DFT-r2SCAN run on MgHf4InN2 in P-6m2 finished: phonon contribution to the basal-plane electrical resistivity at room temperature = 43.20 μΩ cm, ρ_ph(300 K) along c = 69.19 μΩ cm, e-ph coupling constant = 0.412, electron mean free path (EMFP) at room temperature = 4.907 nm
DFT-r2SCAN run on Ru5Al in P-6m2 finished: phonon contribution to the basal-plane electrical resistivity at room temperature = 9.948 μΩ cm, ρ_ph(300 K) along c = 38.70 μΩ cm, e-ph coupling constant = 0.384, electron mean free path (EMFP) at room temperature = 6.635 nm
DFT-PBEsol run on LaYH4 in P4/nmm, 2/2 SL finished: phonon contribution to the basal-plane electrical resistivity at room temperature = 15.58 μΩ cm, ρ_ph(300 K) along c = 20.98 μΩ cm, e-ph coupling constant = 0.226, electron mean free path (EMFP) at room temperature = 9.942 nm
DFT-r2SCAN run on Ti2WAl3 in P-3m1 finished: phonon contribution to the basal-plane electrical resistivity at room temperature = 45.91 μΩ cm, ρ_ph(300 K) along c = 13.27 μΩ cm, e-ph coupling constant = 0.244, electron mean free path (EMFP) at room temperature = 9.785 nm
DFT-r2SCAN run on BaCaCuAl in R3m, keeping the BaCaCuGa lattice finished: phonon contribution to the basal-plane electrical resistivity at room temperature = 63.87 μΩ cm, ρ_ph(300 K) along c = 94.98 μΩ cm, e-ph coupling constant = 0.559, electron mean free path (EMFP) at room temperature = 4.249 nm
DFT-PBEsol run on Ru3Si in P4/mmm finished: phonon contribution to the basal-plane electrical resistivity at room temperature = 16.90 μΩ cm, ρ_ph(300 K) along c = 22.18 μΩ cm, e-ph coupling constant = 0.656, electron mean free path (EMFP) at room temperature = 5.835 nm
DFT-PBEsol run on Cu2As in P4/nmm finished: phonon contribution to the basal-plane electrical resistivity at room temperature = 11.84 μΩ cm, ρ_ph(300 K) along c = 15.43 μΩ cm, e-ph coupling constant = 0.426, electron mean free path (EMFP) at room temperature = 8.204 nm
DFT-PBEsol run on LaIr in P63/mmc finished: phonon contribution to the basal-plane electrical resistivity at room temperature = 17.29 μΩ cm, ρ_ph(300 K) along c = 16.82 μΩ cm, e-ph coupling constant = 0.168, electron mean free path (EMFP) at room temperature = 16.27 nm
DFT-r2SCAN run on SrCa2Cd in P4mm finished: phonon contribution to the basal-plane electrical resistivity at room temperature = 20.82 μΩ cm, ρ_ph(300 K) along c = 16.86 μΩ cm, e-ph coupling constant = 0.241, electron mean free path (EMFP) at room temperature = 10.44 nm
DFT-r2SCAN run on Hf2Nb2In in I4/mmm finished: phonon contribution to the basal-plane electrical resistivity at room temperature = 24.10 μΩ cm, ρ_ph(300 K) along c = 153.4 μΩ cm, e-ph coupling constant = 0.680, electron mean free path (EMFP) at room temperature = 3.347 nm
DFT-r2SCAN run on SrAu2ZnSn in I-4m2 finished: phonon contribution to the basal-plane electrical resistivity at room temperature = 27.15 μΩ cm, ρ_ph(300 K) along c = 42.26 μΩ cm, e-ph coupling constant = 0.730, electron mean free path (EMFP) at room temperature = 4.941 nm
DFT-r2SCAN run on NbZn2Mg in P4/mmm, keeping the NbZn2Al lattice finished: phonon contribution to the basal-plane electrical resistivity at room temperature = 12.84 μΩ cm, ρ_ph(300 K) along c = 13.74 μΩ cm, e-ph coupling constant = 0.188, electron mean free path (EMFP) at room temperature = 13.41 nm